Within TPSS, monoclinic YScTa<sub>2</sub>Ir<sub>4</sub>Sb<sub>2</sub>P<sub>2</sub> (No. 6) (remark: doubtful: it includes the strain energy of another functional's geometry) is found to have an enthalpy of mixing ΔH<sub>mix</sub> from the Pm end members YScTa<sub>2</sub>Ir<sub>4</sub>Sb<sub>4</sub> and YScTa<sub>2</sub>Ir<sub>4</sub>P<sub>4</sub> of 35.10 meV atom⁻¹.
Within LDA, the monoclinic Sc<sub>4</sub>NS (010) surface (No. 12) (thickness t = 10.0 Å) is found to have a WF of 3.13 eV.
Within SCAN+rVV10, substitutional palladium on the silver site (PdAg) (site 3 of 4) in trigonal Co<sub>3</sub>Ag<sub>2</sub> (No. 156) (with 8.33% palladium) is found to have an electronic density of states near the Fermi level (within about 0.4 eV) of 0.708 states/eV per atom, a spin polarization near the Fermi level of -63.73 %, a total magnetic moment per cell of 33.26 Bohr magnetons and a largest single-site spin moment (m<sub>max</sub>) of 2.030 Bohr magnetons.
Within PBEsol+DMFT, B2 CoFe (No. 221) is found to have a largest local d moment surviving at long times in the paramagnet of 2.321 Bohr magnetons and a largest instantaneous d-shell magnetic moment of 2.622 Bohr magnetons.
Substitutional rhodium on the germanium site (RhGe) in tetragonal FeGe<sub>2</sub> (No. 140) (substitution level 1/16) was studied in HSE12s, where its electronic density of states near the Fermi level (within about 0.4 eV) equals 0.296 states/eV per atom, its spin polarization near the Fermi level equals -2.32 %, its total magnetic moment per cell equals 20.09 Bohr magnetons and its largest single-site spin moment (m<sub>max</sub>) equals 2.976 Bohr magnetons.
Within LDA, a nanosheet of rhombohedral InAlSe<sub>3</sub> (No. 160) (1L nanosheet) (remark: doubtful) is found to have a conduction band minimum below the vacuum level of 5.28 eV.
A sheet of ReOF2 (C2/m) (2 layers) was studied in v2-sregTM (remark: doubtful), where its WF equals 7.10 eV.
Ti2V8GeSi5 (P1) was studied in PBEsol (remark: doubtful: it relaxed to a cell whose proportions differ from the given one's by over 8%), where its electronic density of states near the Fermi level (within about 0.4 eV) equals 0.806 states/eV per atom.
Substitutional mercury on the gallium site (HgGa) (4-fold site) in tetragonal Sr<sub>2</sub>ZnGa<sub>3</sub>Al<sub>4</sub> (No. 115) (substitution level 1/12) was studied in PBEsol, where its electronic density of states near the Fermi level (within about 0.4 eV) equals 0.262 states/eV per atom.
A neutral vacant tungsten site (VW) (site 2 of 2) in monoclinic CuInW<sub>2</sub>O<sub>8</sub> (No. 3) (vs. pure elements, 24 atoms/cell) was studied in WC (remark: doubtful: it includes the strain energy of another functional's geometry), where its defect formation energy equals 13.01 eV.
A slab cut parallel to the (111) plane of TiAl<sub>3</sub> (roughly 11 Å in thickness, outermost Al sites occupied by Pt) was studied in BEEF-vdW, where its electronic density of states near the Fermi level (within about 0.2 eV) equals 0.709 states/eV per atom.
monoclinic Zr<sub>2</sub>SeS (No. 7) was studied in LDA, where its reflectivity at 589 nm equals 47.40 %, its real part of the complex refractive index at 589 nm equals 3.268 and its extinction coefficient κ (λ = 589 nm) equals 2.576.
monoclinic Cs<sub>2</sub>AuCuSe<sub>2</sub> (No. 12) was studied in PBEsol, where its electron effective mass m* equals 0.34 m₀.
Neutral indium on the tantalum site (InTa) (site 2 of 2) in monoclinic Ta<sub>3</sub>In<sub>2</sub>Se<sub>6</sub> (No. 5) (33-atom host supercell) was studied in r2SCAN (remark: doubtful: the cells may differ in a second way, such as a distortion that only some of them made, so their differences needn't come from the stated change), where its electronic density of states near the Fermi level (within about 0.4 eV) equals 0.177 states/eV per atom.
Within PET-OMat-S (machine-learned potential), Ti5TaIn4 (P4/mmm) is found to have a C<sub>44</sub> of 70.55 GPa, a Voigt-Reuss-Hill Poisson ratio ν<sub>VRH</sub> of 0.320, a polycrystalline P-wave velocity of 4.426 km s⁻¹, a polycrystalline shear wave velocity of 2.276 km s⁻¹ and an elastic Debye temperature θ<sub>D</sub> of 284.1 K.
Within HSE12s, the (11-20) surface of RaPbTeO6 (P312) (11.0 Å film) is found to have a conduction band minimum below the vacuum level of 4.82 eV.